DFT results

Calculations on a tetragonal Ru2PtNi(110) slab in #99 (t_film = 7.6 Å) with MACE-MPA-0 (machine-learned potential) yield a surface energy of 2.40 J/m2. With DFT-PBE, we obtain for the (11-20) surface of In2GaAlSb4 in R3m (6.8 Å film) a surface energy of 0.41 J/m2. Calculations on a cubic gallium arsenide(110) slab (t_film = 16.0 Å) with PBE+D3(BJ) (remark: doubtful: it includes the strain energy of another functional's geometry) yield a surface energy of 0.82 J/m2. When it is measured, the surface energy is 0.86 J/m² (zinc-blende, (110) face). With PET-OMAD-S (machine-learned potential), we obtain for the (0001) surface of Mg3Au in P63/mmc (4.3 Å film) a surface energy of 0.87 J/m2. With DFT (LDA), we obtain for an orthorhombic Nb2S5(010) slab in #59 (t_film = 15.1 Å) a surface energy of 0.57 J/m2. With DFT-r2SCAN, we obtain for a hexagonal zirconium nitride(10-10) slab in #194 (t_film = 11.0 Å) (remark: doubtful: it includes the strain energy of another functional's geometry) a surface energy of 2.20 J/m2. With PET-OMAD-S (machine-learned potential), we obtain for the (110) surface of PbGe in F-43m (4.6 Å film) a surface energy of 0.52 J/m2. Calculations on a wurtzite indium nitride(11-20) slab (t_film = 7.1 Å) with PBE+D4 (remark: doubtful: it includes the strain energy of another functional's geometry) yield a surface energy of 1.60 J/m2.